DFT results

| Crystal | Symmetry | Case | Functional | Remark | Result |
|---|---|---|---|---|---|
| gas-phase dissociation GeMe3(SMe) → GeMe2(SMe) + CH3 | - | - | r²SCAN-D4//ωB97X-D3(BJ) | not checked against measurements | energy required to break the bond at T = 0 K 3.02 eV |
| CHF3/fluorinated m-HfO2(-111) (18.3 F nm⁻²) | - | non-dissociative adsorption, θ = 0.76 nm⁻² | RPBE-D3//r²SCAN+rVV10 | not checked against measurements; the surface is metastable, as it has a lower form | adsorption energy, defined as E(adsorbate/surface) − E(surface) − E(free adsorbate) -0.03 eV |
| wurtzite AlN co-doped with Mg (25% of cation sites) and Ta (12.5% of cation sites) | - | (0001) thin film under -2% biaxial strain, one quasirandom Al30Mg12Ta6N48 supercell, monodomain state | r²SCAN+rVV10 | - | e33^clamped-ion -0.57 C/m²; piezoelectric tensor component e33, internal-displacement contribution 2.07 C/m²; frozen-ion elastic constant C33 438 GPa |
| the third intermediate in the aqueous cleavage of the Si-O bond of SiF3-OSi(OH)3 (a cluster model of SiO2) by F⁻ with NH4⁺ | - | 3 further explicit waters, etchant at 1 mol/L, its parts already together, associative path; at this point: adduct | B3LYP-D4/C-PCM | - | length of the Si–O bond to the leaving group 1.819 angstrom |
| α-cristobalite SiO2(101) with 4.9 single silanols per nm² | - | ordered monolayer of the silanetriol C4H12O3Si (O-H* + R-Si(OH)3 → O-Si(OH)2R* + H2O, R = butyl), 2.45 molecules per nm², 1 per cell | rev-vdW-DF2 | the silanes aren't cross-linked | total number of gauche linkages in the tails 0 per cell; average number of bonds to the surface 1 per molecule; Si–O adsorption bond length (Si of the molecule, O of the surface) 1.66 angstrom |
| mono-H-terminated Si(100)-(2×1) (one H bonded to each dimer atom) | - | etch step (*Si)2(*SiH)SiH + H2O(g) → (*Si)(*SiH)SiH(OH) + *SiH (H2O breaking the Si-Si back bond), periodic surface cell, 1.18 nm² in area | rev-vdW-DF2//r²SCAN+rVV10 | not checked against measurements | reactant adsorption energy before reaction (negative means binding) -0.21 eV; reaction energy referenced to the separated reactants -0.01 eV |
| cubic tantalum | Im-3m | ruthenium hopping between interstitial positions | r²SCAN | - | Bader charge on Ru in the most stable configuration -1.63 e; local magnetic moment on Ru in the most stable configuration 0.0 μB; defect-induced volume change upon relaxation, lowest-energy state 22.3 Å³; d_min(Ru-Ta) in the lowest-energy configuration 2.32 angstrom |
| decomposition of surface-bound BH2N(CH3)2 to surface-bound BHN(CH3)2 and hydrogen adatom on Mo(321) | - | - | harmonic transition-state theory on rev-vdW-DF2 | this method missed its lab check on barriers | log10 of the forward rate coefficient in s⁻¹ at 200 °C 12.2; log10 of the forward rate coefficient in s⁻¹ at 300 °C 12.4; log10 of the forward rate coefficient in s⁻¹ at 400 °C 12.6; log10(k_rev/s⁻¹) at 300 °C, per site at unit coverages 7.3; log10 of the reactive uptake coefficient per gas-surface collision at T = 300 °C 0.0 |
| gaseous In(OiPr)3 | - | name: triisopropoxoindium | binary-encounter-Bethe (BEB) theory on Hartree-Fock orbitals with an ωB97M-V threshold | not checked against measurements | total electron-impact ionization cross section at 10 eV 0.241 Å²; total electron-impact ionization cross section at 12 eV 1.15 Å²; total electron-impact ionization cross section at 15 eV 3.38 Å²; total electron-impact ionization cross section at 20 eV 9.89 Å²; total electron-impact ionization cross section at 30 eV 20.1 Å²; total electron-impact ionization cross section at 50 eV 29.5 Å² |
| w-GaN:Gd with Gd at 4.17% of cation sites | - | fully relaxed, one Ga46Gd2N48 SQS, uniform switching through the layered hexagonal (P6_3/mmc) structure | GGA-PBEsol | - | c-axis spontaneous polarization, half the polarization change on switching 130.8 μC cm⁻² |
| reaction MoH2(Cp)* → MoH(Cp)* + H* on Si-terminated tetragonal MoSi2(112) | - | - | optB88-vdW//rev-vdW-DF2 | this method puts whole depositions too far uphill | reaction energy for separately adsorbed reactants and products -1.00 eV |
| one tin atom incorporated on the niobium sublattice of NbSi2 at 0.7 Å below the silicon-terminated (10-12) face | - | relaxed Sn position: off-site | BEEF-vdW on rescaled rev-vdW-DF2 geometries | the same calculation in rev-vdW-DF2 missed its lab check on pure metals | substitutional defect formation energy with chemical potentials from solid α-Sn and solid Nb 1.45 eV; solute segregation energy (zero at the corresponding site 4.1 Å deep, negative where this site is more stable) -3.27 eV |